When YSc2In2N5 [No. 12] is calculated with MACE-MPA-0 (machine-learned potential), the polycrystalline transverse sound velocity is 4.100 km s⁻¹ and the θD from the mean sound velocity is 579.7 K. We ran r2SCAN on MnIr2Al4 [No. 166] and found that its polycrystalline transverse sound velocity is 3.131 km s⁻¹ and its θD from the mean sound velocity is 422.1 K. We ran PBEsol on FrKMnF5 [Pmmm] and found that its polycrystalline transverse sound velocity is 1.452 km s⁻¹ and its θD from the mean sound velocity is 179.9 K. We ran r2SCAN on Ga5AlN6 [Pmm2] and found that its polycrystalline transverse sound velocity is 4.505 km s⁻¹ and its θD from the mean sound velocity is 665.0 K. We ran PBEsol on InGaAl5As7 [No. 160] and found that its polycrystalline transverse sound velocity is 2.970 km s⁻¹ and its θD from the mean sound velocity is 343.4 K. When Cs3KAg2As2 [Pm] (on the lattice of Cs3KAg2P2) is calculated with HSE06, the polycrystalline transverse sound velocity is 1.298 km s⁻¹ and the θD from the mean sound velocity is 133.6 K. We ran MACE-MPA-0 (machine-learned potential) on IrAlO4 [No. 59] and found that its polycrystalline transverse sound velocity is 3.328 km s⁻¹ and its θD from the mean sound velocity is 512.2 K. We ran PBEsol on CdBr3 [No. 5] and found that its polycrystalline transverse sound velocity is 0.716 km s⁻¹ and its θD from the mean sound velocity is 72.22 K. We ran SevenNet-l3i5 (machine-learned potential) on ordered NbSe0.5S0.5 [No. 42] and found that its polycrystalline transverse sound velocity is 2.543 km s⁻¹ and its θD from the mean sound velocity is 329.4 K. We ran r2SCAN on Ti2Co4Al3 [No. 164] and found that its polycrystalline transverse sound velocity is 3.829 km s⁻¹ and its θD from the mean sound velocity is 541.6 K. When RbNbCl6 [No. 12] is calculated with PBEsol (remark: doubtful: it relaxed to a cell whose proportions differ from the given one's by over 8%), the polycrystalline transverse sound velocity is 1.282 km s⁻¹ and the θD from the mean sound velocity is 140.6 K. We ran PBEsol on MnPtFe6 [No. 187] (remark: doubtful) and found that its polycrystalline transverse sound velocity is 3.714 km s⁻¹ and its θD from the mean sound velocity is 554.5 K. When Mn2Pd4InBi [No. 166] is calculated with PBEsol, the polycrystalline transverse sound velocity is 1.383 km s⁻¹ and the θD from the mean sound velocity is 183.9 K. When Ca3PbSe4 [I4/mmm] is calculated with PET-OMat-S (machine-learned potential), the polycrystalline transverse sound velocity is 2.479 km s⁻¹ and the θD from the mean sound velocity is 271.3 K. We ran PBEsol on CsAuHgTe2 [No. 67] and found that its polycrystalline transverse sound velocity is 0.770 km s⁻¹ and its θD from the mean sound velocity is 78.41 K. We ran PBEsol on BaCoO2H [No. 123] and found that its polycrystalline transverse sound velocity is 3.379 km s⁻¹ and its θD from the mean sound velocity is 498.4 K. We ran PET-MAD-S 1.6 (machine-learned potential) on Ag3AuIn8 [No. 87] and found that its polycrystalline transverse sound velocity is 1.200 km s⁻¹ and its θD from the mean sound velocity is 143.1 K. We ran r2SCAN on AsNO [No. 24] (on the lattice of PNO) and found that its polycrystalline transverse sound velocity is 2.369 km s⁻¹ and its θD from the mean sound velocity is 342.8 K. We ran PBEsol on KLu2NbO6 [No. 14] and found that its polycrystalline transverse sound velocity is 2.803 km s⁻¹ and its θD from the mean sound velocity is 389.6 K. When CaLaGaPb [No. 38] is calculated with HSE06, the polycrystalline transverse sound velocity is 2.190 km s⁻¹ and the θD from the mean sound velocity is 232.0 K. When HgFeRh4Al2 [No. 123] is calculated with HSE06, the polycrystalline transverse sound velocity is 2.910 km s⁻¹ and the θD from the mean sound velocity is 400.3 K. We ran r2SCAN on Y2Si2Se7 [No. 12] and found that its polycrystalline transverse sound velocity is 2.212 km s⁻¹ and its θD from the mean sound velocity is 241.4 K. We ran PET-OMat-S (machine-learned potential) on Ag2CuSnTe4 [No. 40] and found that its polycrystalline transverse sound velocity is 1.313 km s⁻¹ and its θD from the mean sound velocity is 139.6 K. When K2MgI4 [No. 65] is calculated with r2SCAN, the polycrystalline transverse sound velocity is 1.438 km s⁻¹ and the θD from the mean sound velocity is 132.3 K.